Computed values

We ran DFT (PBEsol) on LaTlSeTe in #160 and found that its min. optical phonon freq. at Γ (imag. as negative) is 45.61 cm⁻¹, its ε∞ (isotropic average) is 9.120 and its isotropically averaged refractive index n(λ → ∞) is 3.020. When Zn4SnSiO8 in #156 is calculated with rigid-ion Morse (force field), the min. optical phonon freq. at Γ (imag. as negative) is -79.70 cm⁻¹. We ran MACE-MPA-0 (machine-learned potential) on the Co-Pd-Ni compound Co4PdNi in #38 and found that its min. optical phonon freq. at Γ (imag. as negative) is 96.12 cm⁻¹. We ran PET-OMat-S+D3(BJ) (machine-learned potential) on Cd5Mg2STe6 in #8 and found that its min. optical phonon freq. at Γ (imag. as negative) is 27.37 cm⁻¹. We ran PET-OMat-S (machine-learned potential) on the lanthanum rhodium sulfide La3RhS2 in #139 and found that its min. optical phonon freq. at Γ (imag. as negative) is 58.81 cm⁻¹. When the Au-Ag-Co-Zn compound Au2AgCo2Zn2 in #12 is calculated with DFT (PBEsol) (remark: doubtful: it relaxed to a cell whose proportions differ from the given one's by over 8%), the min. optical phonon freq. at Γ (imag. as negative) is 62.52 cm⁻¹. We ran PET-OMat-S (machine-learned potential) on the Ni-Zn-Cu compound NiZn2Cu5 in #47 and found that its min. optical phonon freq. at Γ (imag. as negative) is 99.97 cm⁻¹. We ran DFT-LDA on the Pd-Hg-In compound PdHgIn4 in #123 and found that its min. optical phonon freq. at Γ (imag. as negative) is 54.78 cm⁻¹. We ran MACE-MPA-0 (machine-learned potential) on Lu2PN2 in I4/mmm and found that its min. optical phonon freq. at Γ (imag. as negative) is 65.91 cm⁻¹. When the barium titanium telluride BaTiTe3 in #156 is calculated with DFT (PBEsol), the min. optical phonon freq. at Γ (imag. as negative) is 62.33 cm⁻¹. When the Co-Ir-Ga-Al compound Co2Ir4GaAl in #123 is calculated with DFT (PBEsol), the min. optical phonon freq. at Γ (imag. as negative) is 61.95 cm⁻¹. When americium(IV) oxide in #225 (+1.5% biaxial strain in the (001) plane) is calculated with DFT (r2SCAN), the min. optical phonon freq. at Γ (imag. as negative) is 327.0 cm⁻¹. When the Pd-Ga compound Pd2Ga in #12 is calculated with PET-OMat-S (machine-learned potential), the min. optical phonon freq. at Γ (imag. as negative) is 40.59 cm⁻¹. We ran rVV10 on C8H12N4 in #2 (at 2 GPa) and found that its min. optical phonon freq. at Γ (imag. as negative) is 93.72 cm⁻¹. When C14H10N2 in #14 is calculated with HSE06+D3(BJ), the min. optical phonon freq. at Γ (imag. as negative) is 50.24 cm⁻¹. When strontium trisulfide in #113 is calculated with DFT (PBEsol), the min. optical phonon freq. at Γ (imag. as negative) is 91.53 cm⁻¹. When the Zr-Ti-Au compound Zr2Ti2Au in #65 is calculated with EAM (force field) (remark: doubtful: it relaxed to a cell whose proportions differ from the given one's by over 8%), the min. optical phonon freq. at Γ (imag. as negative) is 53.55 cm⁻¹. We ran PET-OMat-S (machine-learned potential) on W2Mo2CrC5 in Amm2 and found that its min. optical phonon freq. at Γ (imag. as negative) is 99.38 cm⁻¹. When the Ti-Ta-Co-Ag compound TiTaCo3Ag in #160 is calculated with PET-OMat-S (machine-learned potential), the min. optical phonon freq. at Γ (imag. as negative) is -65.83 cm⁻¹. When galena (PbS) in Fm-3m (+1% biaxial strain in the (110) plane) is calculated with AM05, the min. optical phonon freq. at Γ (imag. as negative) is 33.28 cm⁻¹. When the Sc-Co-Al-Ga compound ScCoAlGa in #36 is calculated with PET-OMat-S (machine-learned potential), the min. optical phonon freq. at Γ (imag. as negative) is 125.2 cm⁻¹. When C18H12Br4 in #2 (at 2 GPa) is calculated with rVV10, the min. optical phonon freq. at Γ (imag. as negative) is 42.50 cm⁻¹. We ran EAM (force field) on the Co-Pt-Pd compound Co2PtPd8 in #12 and found that its min. optical phonon freq. at Γ (imag. as negative) is 91.13 cm⁻¹. When Mg5ZnS4TeSe in #6 is calculated with PET-MAD-S 1.6 (machine-learned potential), the min. optical phonon freq. at Γ (imag. as negative) is 49.68 cm⁻¹.